Computed values

compound, space group, method, result
Be3Cs2S4, "Ibam, No. 72", r2SCAN, avg. Bader vol. (Cs) 32.1 Å³; avg. Bader vol. (Be) 2.1 Å³; avg. Bader vol. (S) 31.3 Å³
AlAuCa4, "P2_1/m, No. 11", r2SCAN, avg. Bader vol. (Ca) 17.7 Å³; avg. Bader vol. (Au) 50.3 Å³; avg. Bader vol. (Al) 59.3 Å³
Ir2PtZn4, "Cmmm, No. 65", r2SCAN, avg. Bader vol. (Ir) 19.1 Å³; avg. Bader vol. (Pt) 19.3 Å³; avg. Bader vol. (Zn) 11.9 Å³
CaPdSi, "Imm2, No. 44", r2SCAN, avg. Bader vol. (Ca) 13.1 Å³; avg. Bader vol. (Pd) 23.7 Å³; avg. Bader vol. (Si) 20.2 Å³
Li4AgGe, Cmcm, r2SCAN, avg. Bader vol. (Li) 3.8 Å³; avg. Bader vol. (Ag) 35.5 Å³; avg. Bader vol. (Ge) 39.1 Å³
Y3Ga3V2O12, C2/c, r²SCAN+U, avg. Bader vol. (Y) 12.0 Å³; avg. Bader vol. (Ga) 8.8 Å³; avg. Bader vol. (V) 8.0 Å³; avg. Bader vol. (O) 13.1 Å³
Cr2O6Pt, "Pnnm, No. 58", r²SCAN+U, avg. Bader vol. (Pt) 12.1 Å³; avg. Bader vol. (Cr) 7.1 Å³; avg. Bader vol. (O) 11.3 Å³
BaPtS2, "Cmcm, No. 63", r²SCAN+rVV10, avg. Bader vol. (Ba) 26.8 Å³; avg. Bader vol. (Pt) 23.2 Å³; avg. Bader vol. (S) 25.9 Å³
AgAlAs2Cs2, "Ibam, No. 72", r²SCAN+rVV10, avg. Bader vol. (Cs) 36.3 Å³; avg. Bader vol. (Ag) 21.2 Å³; avg. Bader vol. (Al) 7.6 Å³; avg. Bader vol. (As) 35.0 Å³
HfNbZn, Amm2, r2SCAN, avg. Bader vol. (Hf) 16.4 Å³; avg. Bader vol. (Nb) 19.1 Å³; avg. Bader vol. (Zn) 18.1 Å³
Ac2Cl2Si, "P-3m1, No. 164", r²SCAN+rVV10, avg. Bader vol. (Ac) 27.1 Å³; avg. Bader vol. (Si) 42.0 Å³; avg. Bader vol. (Cl) 30.0 Å³
NiO8S2Sr, "R-3, No. 148", r²SCAN+U, avg. Bader vol. (Sr) 16.9 Å³; avg. Bader vol. (Ni) 8.8 Å³; avg. Bader vol. (S) 3.4 Å³; avg. Bader vol. (O) 13.3 Å³
AgV2S4, C2/m, r2SCAN, avg. Bader vol. (Ag) 18.0 Å³; avg. Bader vol. (V) 9.1 Å³; avg. Bader vol. (S) 22.8 Å³
Ag3Zr2, "P4/nmm, No. 129", r2SCAN, avg. Bader vol. (Zr) 16.9 Å³; avg. Bader vol. (Ag) 20.8 Å³
PtAu5, Cmmm, r2SCAN, avg. Bader vol. (Pt) 17.3 Å³; avg. Bader vol. (Au) 17.1 Å³
NiPdScSi3, "I4/mmm, No. 139", r2SCAN, avg. Bader vol. (Sc) 11.0 Å³; avg. Bader vol. (Ni) 15.5 Å³; avg. Bader vol. (Pd) 17.8 Å³; avg. Bader vol. (Si) 15.1 Å³